Simulation summary

[DFT-r2SCAN] YScFe₄ (#216): largest atom-resolved magnetic moment = 2.54 μ_B, μ_0M_s = 0.89 T, magnitude of the spin polarization at the Fermi level = 63 %, magnetic energy difference ΔE = E_other − E_FM (lowest-energy other order) = 74 meV per magnetic atom
[DFT-PBE] LiLaO2 (Pnma): volume = 14.8 Å3/atom
[DFT-r2SCAN] BaSrThO4 (Pmc21): ρ = 6.79 g/cm3, signed distance to the hull of all other phases (positive above) = 24 meV atom⁻¹, atomisation energy per atom = 6.44 eV atom⁻¹
[DFT-r2SCAN] CaEu₂UN₄ (#139): formation enthalpy = -1.47 eV atom⁻¹
[DFT-HSE06] BaSrTi₂O₆ (#225): formation enthalpy = -3.24 eV atom⁻¹
[DFT-HSE06] Li₄Ba₃Sb₄ (#71): computed band-gap energy = 0.06 eV
[DFT-r2SCAN] Gd₂Os₃Ir₆B₆ (#191): volume = 13.8 Å3/atom
[DFT-PBE] TiNb2B4 (Immm): shear modulus G = 216 GPa, Young's modulus = 508 GPa
[DFT-r2SCAN] NaSr₂OsO₆ (#14): reaction energy for O₂ evolution = 2.94 eV per molecule, weight fraction released as O₂ in the first step = 2.9 %
[DFT-HSE06] RbAsF6 (R-3): computed band-gap energy = 8.18 eV
[DFT-r2SCAN] florenskyite (TiFeP), spin-unpolarized: volume = 12.1 Å3/atom
[DFT-r2SCAN] ErRhSi (Pnma) (remark: 4f moments left out): net spin moment = 0.00 μB per atom